DFT results

Ru2TiSi (space group P4/mmm, no. 123) / r2SCAN / reflectance at a wavelength of 450 nm 54 % / reflectance at a wavelength of 550 nm 52 % / reflectance at a wavelength of 633 nm 51 % / reflectance at a wavelength of 650 nm 51 %